Calculated properties

When C7H6ClN5 in P21/c is calculated with r2SCAN+rVV10, the energy separation between the two highest valence bands is 0.00 eV. When Sr2Ca3Rh2 in C2/m, No. 12 is calculated with DFT (r2SCAN), the average volume of strontium atoms by Bader partitioning is 25.0 Å3, the average volume of calcium atoms by Bader partitioning is 21.2 Å3 and the average volume of rhodium atoms by Bader partitioning is 49.5 Å3.